Computed values

LAK on r2SCAN geometries predicts that an In atom (bonded to 5 O; 2.80 Å from the defect) at interstitial H (charge -1; as a hydroxyl; nearest metals Ga at 2.5 Å, Zn at 2.7 Å, In at 2.8 Å, In at 3.1 Å and In at 3.1 Å) in a-InGaZnO4 at a low density of 4.75 g/cm³ (remark: such values missed their lab check, which had only other elements; a learned potential made the glass; metals trap two of the electrons, and in HSE06 such forms are almost never as stable as charge +1; includes a lasting rearrangement of the glass) has a ¹¹⁵In quadrupole coupling C_Q (eQV_zz/h) of -367 MHz.